Calculated properties

Formula; Case; Method; Remark; Segregation energy relative to the most stable site in bulk RuAl (negative if bound) [eV]
interstitial O atom at the asymmetrical (3 -4 0)/(2 -11 10) boundary of a Σ75 (52.2°) bicrystal of CsCl-type RuAl; site 41 of 127, sorted from most to least stable with an ML potential, 0.75 solute atoms nm⁻²; RPBE; not checked against measurements; -0.47